Simulation summary

r2SCAN run on SrV2O6 (space group C2/m), (010) surface, 5.4 Å film finished: ionization energy = 6.8 eV
r2SCAN run on (11-20) CsTlZn2Sb2 surface (space group P-3m1), 6.8 Å film finished: ionization energy = 3.7 eV
r2SCAN run on SnZrBr6 (space group R-3), (11-20) surface, 10.2 Å film finished: ionization energy = 6.9 eV
HSE06 run on (100) LaYO2Te surface (space group I4mm), 4.0 Å film finished: ionization energy = 4.3 eV
HSE06 run on (010) In2Al2PSb3 surface (space group Cm), 4.4 Å film finished: ionization energy = 5.5 eV
MS-B86bl run on (11-20) InAl2PSb2 surface (space group P3m1), 4.3 Å film finished: ionization energy = 5.3 eV
HSE06 run on Hf2PtSe4Te2, two-dimensional (2D) nanosheet (remark: doubtful) finished: ionization energy = 5.2 eV
HSE06 run on (110) alpha-MnO2 surface, 6.9 Å film (remark: not the ground state) finished: ionization energy = 8.5 eV
HSE06 run on SnS (space group Cmc21), sheet, 5 layers finished: ionization energy = 4.9 eV; vs lab value: SnS (Pnma): ionisation energy = 4.71 eV (single crystal, 300 K, XPS)
r2SCAN run on CsSnSbBr6 (space group P312), (11-20) surface, 7.4 Å film finished: ionization energy = 6.6 eV
PBEsol+SOC run on BaO, (10-10) film, about 8 Å thick, with Ca for the outermost Ba finished: ionization energy = 3.7 eV
rVV10 run on AsS2 (space group C2), two-dimensional (2D) nanosheet, 1 layer finished: ionization energy = 5.8 eV